compound	case	theory	remark	interplanar distance from the film's interfacial cation layer to the nearest electrode plane [angstrom]	buckling Δz of the first electrode plane [angstrom]	areal Bader charge density of the nearer half of the electrode [e/nm²]	⟨q$_{Bader}$⟩ of the film's outermost O atoms [e]	furthest extent of the film's oxygen beyond its last cation layer towards the electrode [angstrom]
W/o-Hf$_{0.5}$Zr$_{0.5}$O$_2$/W stack in short circuit ((001)-oriented Pca2_1 film, (110)-oriented metal)	8 cation planes thick, ordered alloy, bcc W strained to fit the film, abrupt single-domain model, polarization counted from cubic fluorite, with Ti in place of all the outermost cations at its top interface, polarized away from the top interface, at the interface that the polarization points away from	r2SCAN+rVV10	not checked against measurements; the film reconstructed here	2.80	0.20	4.27	-1.20	1.52